GeSi₅N₈ in I-4, No. 82, V_N⁰ center (next to 3 Si), 28-site supercell
functional: PBE+D3
net spin moment of the cell: 1 μB
largest spin moment on one atom: 0.470 μB